First-principles data

amorphous In-Ga-Zn oxide (In:Ga:Zn = 2:1:1), O atom (neighbours In at 2.13 Å (which has 5 O), In at 2.16 Å (5 O), Ga at 2.20 Å (5 O), In at 2.33 Å (5 O); 2.44 Å from the defect) at an O vacancy (charge +2; the missing O was bonded to 4 In; nearest metals In at 2.1 Å, In at 2.5 Å, In at 2.6 Å, In at 2.7 Å and Zn at 3.6 Å), 1 eV broadening, energy scale calibrated to ZnO's measured peak / r²SCAN with a full core hole (remark: such values missed their lab check; a learned potential made the glass) / photon energy at which the O K-edge absorption cross section first reaches 0.25 Mb: 531.13 eV / center of gravity of the O K-edge absorption from 528 to 548 eV: 538.23 eV / position of the 1st of 3 absorption peaks at the O K edge: 532.3 eV / photon energy of O K-edge absorption peak 2 of 3: 536.3 eV / hν at O K-edge XAS peak 3 of 3: 540.3 eV
In-Ga-Zn oxide (amorphous, 2:2:1 metal atomic ratio), O atom (neighbours Ga at 1.89 Å (which has 4 O), In at 2.12 Å (6 O), In at 2.31 Å (5 O)), pristine structure from quench run 1, 1 eV line broadening, absolute energy scale set by the measured peak of ZnO / r²SCAN with half a core hole (remark: such values missed their lab check; a learned potential made the glass) / photon energy at which the O K-edge absorption cross section first reaches 0.25 Mb: 531.76 eV / center of gravity of the O K-edge absorption from 528 to 548 eV: 538.13 eV / position of the 1st of 2 absorption peaks at the O K edge: 533.9 eV / photon energy of O K-edge absorption peak 2 of 2: 537.0 eV
In-Ga-Zn oxide (amorphous, 10:1:1 metal atomic ratio), O atom (neighbours In at 2.07 Å (which has 5 O), In at 2.12 Å (5 O), In at 2.16 Å (5 O); 2.6 Å from the defect) at an O vacancy (charge +2; the missing O was bonded to 3 In and 1 Zn; nearest metals Zn at 2.3 Å, In at 2.3 Å, In at 2.4 Å, In at 2.7 Å and Zn at 3.1 Å), smeared by 1 eV, energy axis anchored to the peak position measured for ZnO / r²SCAN with half a core hole (remark: such values missed their lab check; a learned potential made the glass) / photon energy at which the O K-edge absorption cross section first reaches 0.25 Mb: 530.40 eV / center of gravity of the O K-edge absorption from 528 to 548 eV: 538.42 eV / position of the 1st of 2 absorption peaks at the O K edge: 532.4 eV / photon energy of O K-edge absorption peak 2 of 2: 541.7 eV
amorphous InGaZnO4, O atom (neighbours Ga at 1.88 Å (which has 5 O), Zn at 2.00 Å (5 O), In at 2.10 Å (5 O), In at 2.17 Å (5 O)), defect-free, quenched sample 1, 1 eV broadening, energy scale calibrated to ZnO's measured peak / r²SCAN with a full core hole (remark: such values missed their lab check; a learned potential made the glass) / photon energy at which the O K-edge absorption cross section first reaches 0.25 Mb: 532.52 eV / center of gravity of the O K-edge absorption from 528 to 548 eV: 538.91 eV / position of the 1st of 3 absorption peaks at the O K edge: 533.8 eV / photon energy of O K-edge absorption peak 2 of 3: 537.5 eV / hν at O K-edge XAS peak 3 of 3: 538.9 eV